An O atom (bonded to 1 In and 2 Ga; 3.11 Å from the defect) at an O vacancy holding one H (charge +1; as H on metal; the missing O was bonded to 1 In, 1 Ga and 1 Zn; nearest metals Ga at 2.0 Å, In at 2.3 Å, Zn at 2.5 Å, Ga at 2.8 Å and Ga at 3.2 Å) in amorphous InGaZnO4 was studied in LAK on r²SCAN geometries (remark: such values missed their lab check; a learned potential made the glass), where its ¹⁷O quadrupole coupling constant (C_Q) equals 3.25 MHz.